amorphous In-Ga-Zn-O (In:Ga:Zn = 1:1:2), Ga atom (neighbours O at 1.84, 1.85 and 1.93 Å; nearest metal Ga at 2.99 Å; 1.6 Å from the defect) with the most spin in its sphere at an O vacancy (charge +1; the missing O was bonded to 1 In, 1 Ga and 1 Zn; nearest metals Ga at 1.6 Å, In at 2.0 Å, Zn at 2.4 Å, Zn at 3.2 Å and Zn at 3.3 Å)
functional: LAK on r2SCAN geometries
remark: a learned potential made the glass; this form is never the stable one in HSE06
N$_s$↑ − N$_s$↓ in the atom's PAW sphere: 0.099 electrons
p-projected spin density integrated over the atomic PAW sphere: 0.100 electrons
d contribution to the atomic spin moment inside the PAW sphere: 0.003 electrons

isolated neutral Ag–Pb atom pair, lowest electronic state found, head-on collision, by centre-of-mass energy
functional: scalar-relativistic PBE0
remark: not checked against measurements
closest-approach distance at 300 eV: 1.020 Å
closest-approach distance at 1000 eV: 0.764 Å
closest-approach distance at 3000 eV: 0.561 Å

clean Mo(110) surface, C atom (in CH3; bonded to 3 H, and to 3 Mo of the surface; one of 2 alike) of reacted GaMe3 (split into CH3Ga (on Mo) and 2 × CH3 (on Mo)), coverage 0.89 per nm²
functional: PBEsol ΔSCF on r2SCAN+rVV10 geometries
remark: not checked against measurements; other products may be lower
C 1s binding energy shift with respect to C bound to 3 H and one Ga in gaseous trimethylgallium after addition of the adsorbate-free substrate's work function: -0.69 eV

polar orthorhombic HfO$_2$ (space group Pca2$_1$), Hf-site Ta, net spin 1 μB at charge -2 and 0 μB at charge -3, in a metastable form at charge -3
functional: r2SCAN meta-GGA
remark: one charge is never the lowest (negative U); this method missed its lab check
(2-/3-) level relative to the valence band maximum: 4.49 eV
(2-/3-) level's depth below the conduction band minimum: 0.45 eV